According to RPBE//r²SCAN+rVV10, the etch reaction CuCl2(s) + 2 PMe3(g) → CuCl2(PMe3)2(g) of CuCl₂ bulk phase [C2/m] (remark: only r2SCAN+rVV10 has a lab check's verdict) has a net reaction energy per atom removed of -1.36 eV. At the RPBE//r²SCAN+rVV10 level, the reaction Zn* + 2 F* + 2 CH3OH(g) → Zn vacancy + Zn(OCH3)2(g) + 2 HF(g) at a top Zn atom (originally bonded to 4 F and 1 O) on fluorinated wurtzite ZnO(101̄0) with 11.9 F/nm² (1.34 nm² surface cell) (remark: r2SCAN+rVV10 missed its lab check on which materials etch; the surface is metastable, as it has a lower form) shows a net reaction energy per atom removed of 2.24 eV. According to r²SCAN+rVV10, the etch reaction AlF3(s) + 2 H2(g) → AlH2F(g) + 2 HF(g) of AlF₃ bulk phase [R-3c] has a net reaction energy per atom removed of 6.90 eV. At the ωB97M-V//r²SCAN+rVV10 level, the reaction Zr* + 4 F* + 2 CH3OH(g) → Zr vacancy + ZrF2(OCH3)2(g) + 2 HF(g) at a top Zr atom (originally bonded to already come out onto the surface, 6.4 Å from its site, and has 6 F) on fluorinated monoclinic ZrO₂(1̄11) surface at a F coverage of 18.0 nm⁻² (for a reconstructed variant of the surface, lateral cell area 1.33 nm²) (remark: r2SCAN+rVV10 missed its lab check on which materials etch; the surface has many rebuilt forms, and lower ones may exist; the surface is metastable, as it has a lower form) shows a net reaction energy per atom removed of 3.32 eV. According to r²SCAN+rVV10, the etch reaction ZrF4(s) + PMe3(g) → ZrF4(PMe3)(g) of ZrF₄ bulk phase [C2/c] has a net reaction energy per atom removed of 1.67 eV. At the RPBE//r²SCAN+rVV10 level, the reaction Cu* + 2 Hacac(g) → Cu(acac)2(g) + H2(g) at the added Cu atom (originally bonded to 3 Cu) on Cu(111) with one atom added on the surface (1.37 nm² surface cell) (remark: not checked against measurements) shows a net reaction energy per atom removed of 0.47 eV. According to RPBE//r²SCAN+rVV10, the reaction Al* + 3 F* + 2 HI(g) → Al vacancy + AlFI2(g) + 2 HF(g) at a top Al atom (originally bonded to 4 F and 2 O) on amorphous-phase AlOF (for a reconstructed variant of the surface, lateral cell area 1.39 nm²) (remark: r2SCAN+rVV10 missed its lab check on which materials etch; one site of one small amorphous model) has a net reaction energy per atom removed of 3.59 eV. According to ωB97M-V//r²SCAN+rVV10, the reaction Zn* + 2 F* + 2 NH3(g) → Zn vacancy + ZnF2(NH3)2(g) at a top Zn atom (originally bonded to 5 F) on ZnF2(110) (1.65 nm² cell) (remark: not checked against measurements) has a net reaction energy per atom removed of 2.11 eV. According to r²SCAN+rVV10, the reaction La* + 3 F* + 3 HCl(g) → La vacancy + LaCl3(g) + 3 HF(g) at a top La atom (originally bonded to 9 F) on LaF₃(0001) slab (1.33 nm² surface cell) (remark: this method missed its lab check on which materials etch) has a net reaction energy per atom removed of 6.46 eV. According to RPBE//r²SCAN+rVV10, the reaction Ga* + 3 F* + 2 CH4(g) → GaF(CH3)2(g) + 2 HF(g) at the added Ga atom (originally bonded to 6 F) on (011̄2) GaF₃ with one additional GaF₃ unit (2.01 nm² surface cell) (remark: r2SCAN+rVV10 missed its lab check on which materials etch) has a net reaction energy per atom removed of 2.46 eV. According to r²SCAN+rVV10, the reaction Hf* + 4 F* + 3 HNMe2(g) → Hf vacancy + HfF(NMe2)3(g) + 3 HF(g) at a top Hf atom (originally bonded to 6 F) on HfF₄(100) slab (1.52 nm² surface cell) (remark: this method missed its lab check on which materials etch) has a net reaction energy per atom removed of 7.10 eV. At the HSE06-D3(BJ)//r²SCAN+rVV10 level, the reaction Cu* + I* + 2 CO(g) → Cu vacancy + CuI(CO)2(g) at a top Cu atom (originally bonded to 3 I) on CuI(110) slab (1.52 nm² surface cell) (remark: not checked against measurements; includes a rearrangement of the surface; the vacancy's form may be peculiar to r2SCAN+rVV10) shows a net reaction energy per atom removed of 2.31 eV. According to HSE06-D3(BJ)//r²SCAN+rVV10, the reaction Hf* + 4 F* + CO(g) → Hf vacancy + HfF4(CO)(g) at a top Hf atom (originally bonded to 6 F) on HfF₄(100) slab (1.52 nm² surface cell) (remark: not checked against measurements) has a net reaction energy per atom removed of 2.92 eV. According to HSE06-D3(BJ)//r²SCAN+rVV10, the reaction In* + 3 iPrOH(g) → In vacancy holding 3 H + In(OiPr)3(g) at a top In atom (originally bonded to 5 O) on bare bixbyite In2O3(111) (1.78 nm² cell) (remark: r2SCAN+rVV10 missed its lab check on which materials etch) has a net reaction energy per atom removed of 1.41 eV. According to r²SCAN+rVV10, the reaction Co* + 2 PF3(g) → Co(PF3)2(g) at the added Co atom (originally bonded to 3 Co) on Co(0001) with one atom added on the surface (1.31 nm² surface cell) (remark: not checked against measurements) has a net reaction energy per atom removed of 1.09 eV. According to RPBE//r²SCAN+rVV10, the reaction Hf* + 4 F* + Al(CH3)3(g) → Hf vacancy + HfF3(CH3)(g) + AlF(CH3)2(g) at a top Hf atom (originally bonded to 6 F) on amorphous-phase HfOF₂ (1.39 nm² surface cell) (remark: r2SCAN+rVV10 missed its lab check on which materials etch; one site of one small amorphous model) has a net reaction energy per atom removed of 0.90 eV.